Calculated properties

Compound & System & Functional & Remark & Result \\
\hline
clean W(110) surface & full inhibitor layer of pinacolborane (bound by HBpin → BC6H12O2* + ½ H2), 1.48 nm² supercell, coverage of 2.7 molecules/nm² & r2SCAN+rVV10 & - & mean fragment charge (Bader) for the largest adsorbed piece of a molecule -0.59 e \\
amorphous SiO2 film surface with an areal OH density of 4.1/nm² & reaction O-H* + Ru(tmm)(CO)3 → O-Ru(CO)3(tmm·H)* (Ru(tmm)(CO)3 = tricarbonyl(trimethylenemethane)ruthenium) at a full inhibitor layer of octylphosphonic acid (bound by OctPO3H2 + OH* → PC8H18O3* + H2O; 4.1 per nm²), less one molecule per cell,, 1.45 nm² supercell & ωB97M-V//r2SCAN+rVV10 & not checked against measurements; an unconfirmed saddle; one patch of a glass that a learned potential made; the reference layer relaxed to a lower form; the slab has a lower form & ETS relative to the separated reactants 1.40 eV; activation energy from the adsorbed state 2.02 eV; ETS(inhibited) − ETS(uninhibited), each at its best site 1.27 eV \\
amorphous Al2O3 with 7.2 OH per nm² & reaction O-[C3H9Si]* + InMe3 → O-InMe2* + [C3H9Si]Me (InMe3 = trimethylindium) at a full inhibitor layer of (dimethylamino)trimethylsilane (bound by SiMe3(NMe2) + H* → SiC3H9* + C2H7N; 2.7 per nm²), 1.11 nm² cell, gas at 10 Pa & transition-state theory on optB88-vdW//r2SCAN+rVV10 & not checked against measurements; one patch of a glass that a learned potential made; the slab has a lower form; with estimated vibrations & base-10 logarithm of the unimolecular rate constant from the adsorbed state in s⁻¹ at 250 °C -7.2 \\
pristine (100) surface of TiN & reaction [C4H9S]* + ZrCp(NMe2)3 → NMe2* + [C4H9S]Zr(C5H5)(NMe2)2 (ZrCp(NMe2)3 = (cyclopentadienyl)tris(dimethylamido)zirconium) at a full inhibitor layer of butanethiol (bound by BuSH → C4H9S* + ½ H2; 5.6 per nm²), less one molecule per cell,, A = 1.78 nm², P = 10 Pa & transition-state theory on r2SCAN+rVV10 & not checked against measurements; from a constrained structure, not a true saddle; its electronic state is in doubt; the reference layer relaxed to a lower form; with estimated vibrations & Arrhenius parameter Ea for the rate constant from the adsorbed state at 250 °C 4.48 eV; log10 of the first-order pre-exponential factor for reaction of the adsorbed species in s⁻¹ at 250 °C 8.1; base-10 logarithm of the unimolecular rate constant from the adsorbed state in s⁻¹ at 250 °C -35.1 \\